Compound & Space group & Case & Method & Remark & Result \\
\hline
heavily doped Ge (Fd-3m) with Mg substituting for 1.56% of the host atoms (6.8×10²⁰ cm⁻³) & - & regularly spaced neutral dopants, constrained to the pristine r2SCAN cell, no SO coupling, CBM assigned to the L point & DFT (r2SCAN) & not checked against measurements; the band is ill-defined at some k-points; the Fermi level is uncertain & hole Fermi energy measured down from the top of the valence band 0.403 eV; Fermi level position below the conduction band minimum 0.724 eV \\
alpha-aluminium oxide & - & Cu-Mg pair (Cu_i–Mg_Al), charge -1, spin 1/2, about C3 symmetry, nucleus: O with 3 Al at 1.79 to 1.85 Å and 1 Mg at 2.20 Å, 1.79 Å from the atom with the most spin, mean of 3 alike & PBEsol on HSE06 geometries & this charge is never the stable one & isotropic ¹⁷O hyperfine constant A_iso -33.8 MHz; uniaxial hyperfine constant b of the oxygen-17 nucleus (A∥ = a + 2b) -1.95 MHz; e²qQ/h for ¹⁷O 2.62 MHz; net unpaired spin inside the atomic Voronoi polyhedron 0.015 electrons \\
gaseous As(NCO)3 & - & name: tris(isocyanato)arsine & binary-encounter-Bethe (BEB) theory on G0W0 levels//ωB97X-D3(BJ) & not checked against measurements & total ionization cross section at an incident electron energy of 12 eV 0.180 Å²; total ionization cross section at an incident electron energy of 15 eV 1.38 Å²; total ionization cross section at an incident electron energy of 20 eV 4.29 Å²; total ionization cross section at an incident electron energy of 30 eV 9.50 Å²; total ionization cross section at an incident electron energy of 50 eV 14.6 Å²; total ionization cross section at an incident electron energy of 70 eV 16.2 Å² \\
a-InGaO (In:Ga = 2:1) & - & H atom (neighbours Ga at 1.73 Å (which has 4 O), In at 1.82 Å (4 O); nearest O at 2.34 and 2.49 Å) at an O vacancy with one H 4.3 Å away (charge -1; as H on metal; the missing O was bonded to 2 In and 1 Ga; the metals nearest to the vacant site are In at 1.8 Å, In at 2.0 Å, In at 2.2 Å, In at 2.3 Å and In at 3.8 Å) & HSE06 on r²SCAN geometries & such values missed their lab check, which had only other elements; a learned potential made the glass; it may ionize in a larger cell; metals trap two of the electrons, and in HSE06 such forms are almost never as stable as charge +1 & ²H C_Q 0.098 MHz; ηQ 0.07 \\
V on Ta's site in amorphous TaC & - & mean over sites & DFT (r2SCAN) & not checked against measurements; a learned potential made the glass; sites were chosen for an easy hop of the host's atom & migration barrier into a neighboring Ta vacancy 0.94 eV \\
monoclinic HfO2 & P21/c & Sn on Hf's site next to interstitial Li, charge 0, spin 1/2, about C1 symmetry, nucleus: O with 1 Li at 2.07 Å, 3 Hf at 2.17 to 2.20 Å and 1 Sn at 2.45 Å, 2.45 Å from the atom with the most spin & hybrid DFT (HSE06) & this charge is never the stable one & isotropic ¹⁷O hyperfine constant A_iso -92.8 MHz; uniaxial hyperfine constant b of the oxygen-17 nucleus (A∥ = a + 2b) -11.3 MHz; e²qQ/h for ¹⁷O 0.66 MHz; quadrupolar asymmetry parameter ηQ 0.54; net unpaired spin inside the atomic Voronoi polyhedron 0.088 electrons; atomic s spin population ρs (PAW sphere) 0.010 electrons \\
4H-SiC (P63mc) with a substitutional Ti concentration of 3.0×10²¹/cm³ (6.25% of C lattice sites) & - & neutral dopants periodically arranged on quasi-cubic sites (4 Si neighbors, Cs symmetry), undoped lattice constants from r2SCAN, SOC omitted & DFT (r2SCAN) & not checked against measurements; the structure may be peculiar to so small a cell & theoretical mean energy of the third-lowest impurity band in the gap (above the valence band edge) 2.21 eV; theoretical bottom of the third-lowest impurity band in the gap (above the valence band edge) 1.81 eV; theoretical top of the third-lowest impurity band in the gap (above the valence band edge) 2.54 eV; filling of the third-lowest impurity band in the gap 100 %; share on Ti of the third-lowest impurity band in the gap 56 %; share on Ti's neighbors of the third-lowest impurity band in the gap 19 % \\
cubic calcium difluoride & - & diffusion of interstitial N, path: the lowest for long-range travel, charge +1 & hybrid DFT (HSE06) & the supercell may bias an open shell's anisotropy; not checked against measurements & slope of migration energy vs. tensile biaxial strain in the (001) plane 3 meV/%; min. dE_m/dε over orientations (uniaxial stress ∥ [110], tensile ε > 0) -18 meV/%; maximum strain derivative of the migration barrier over orientations, uniaxial stress along [110] (tensile strain positive) 20 meV/% \\
Ir(CH2CH)(acac)(a) → Ir(CH2CH)(a) + acac(a) on iridium(100) & - & acac: acetylacetonate & rev-vdW-DF2 & - & iridium-oxygen distance in the activated complex (bond being broken) 2.42 Å; abs(ν_imag) at the TS, rigid slab 66 cm-1; Bader charge on the adsorbate in the transition state (net) -0.43 e; ΔZPE‡ (forward) -0.03 eV \\
diamond(100)-(2×1), with one H on each dimer atom, after replacing 7.9 H per nm² by F & - & reaction H(surface) + 1/2 F2(g) → F(surface) + 1/2 H2(g), 1.01 nm² cell & rev-vdW-DF2//r²SCAN+rVV10 & r2SCAN+rVV10 missed its lab check on metals & mean energy change of the reaction on going from zero to this coverage -2.00 eV \\
argutite (germanium oxide) & - & Ga-F pair (Ga_Ge–F_O), charge 0, atom: O with 2 Ge at 1.86 Å and 1 Ga at 1.93 Å, 1.9 Å from the defect & r²SCAN ΔSCF & such values missed their lab check & O 1s BE shift vs. pristine crystal -0.43 eV; initial-state contribution to the O 1s core-level shift relative to the perfect crystal -0.49 eV; final-state term of the O 1s CLS (referenced to the defect-free bulk) 0.06 eV \\
a-InGaZnO4 at a surface coverage of 6.9 OH/nm² & - & reaction O-H* + InCp → O-In* + CpH (first ligand exchange), simulation cell of area 1.16 nm² & rev-vdW-DF2//r²SCAN+rVV10 & not checked against measurements; one patch of a glass that a learned potential made & reaction energy from separated reactants to separated products -0.29 eV; energy change on going from infinitely separated reactants to surface-bound products, before any desorb -0.73 eV; ΔE for desorption of the volatile product 0.44 eV \\
N3≡Ga• dangling bond near the SiO2/Al0.25Ga0.75N polar-face interfaces & - & 0.6 Å into the Al0.25Ga0.75N from interface 1, the metal face, (0001), of Al0.25Ga0.75N against SiO2, total charge 0, reaction: among the atoms of Ga• + NH3, a step that breaks N-H and forms Ga-H & DFT (r2SCAN) & one path at one site in one model; not checked against measurements & reaction energy (negative = exothermic) 1.27 eV \\
oxygen interstitial defect in amorphous In-Ga-Zn oxide of metal composition In:Ga:Zn = 2:1:1 & - & site average & DD-PBE0 + transition-state theory with r²SCAN prefactors & a learned potential made the glass; not checked against measurements; it may sooner change its charge at most sites; a lower hop is often missed & decimal logarithm of the per-second rate at which the extra oxide ion moves on over the lowest barrier, charge -2, at 100 °C 0.6; decimal logarithm of the per-second rate at which the extra oxide ion moves on over the lowest barrier, charge -2, at 250 °C 4.2 \\
zinc-blende GaAs & F-43m & Pt on Ga's site, charge +1, spin 1, about Cs symmetry, nucleus: As with 1 Pt at 2.43 Å and 3 Ga at 2.46 to 2.50 Å, 2.43 Å from the atom with the most spin, mean of 2 alike & hybrid DFT (HSE06) & the ground state is unsure; sensitive to the k-mesh & ⁷⁵As nuclear quadrupole coupling constant 55.0 MHz; quadrupolar asymmetry parameter ηQ 0.22; net unpaired spin inside the atomic Voronoi polyhedron 0.195 electrons; atomic s spin population ρs (PAW sphere) 0.005 electrons; p-orbital spin population in the atom's PAW sphere 0.093 electrons; d contribution to the site's PAW-sphere spin magnetisation 0.003 electrons \\
h-boron nitride & - & vacancy-O pair (V_B–O_N), at the measured lattice, charge -1, C2v symmetry, atom: the defect's O, with 2 B as neighbours & RPBE & - & largest wavenumber from the one-atom partial Hessian (rest of the lattice frozen) 973 cm-1 \\